Computed values

crystal  space group  case  method  result
NiY3  Pnma  (1 1 0) surface  r²SCAN  E_vac − EF 3.3 eV
AlTcFe2  Fm-3m  (1 1 1) surface  r²SCAN  surface formation energy 2.5 J m⁻²